Q: What does DFT-r2SCAN give for Ni9AlSi2 (P4/mmm)?
A: The hyperbolic window width is 0.00 eV and the average interband dielectric loss factor ε″ over the 800–2500 nm band is 59.